{"compound": "vacant Ge site near the boundary between GeO2 and a Ge(001) substrate", "system": "7.9 Å into the Ge from interface 1, at a site bonded to 4 Ge", "method": "r2SCAN", "remark": "one site in one model; not converged with the cell's size; the same calculation in HSE06 missed its lab check", "transition level above valence band of Ge (-1/-2) [eV]": 0.01}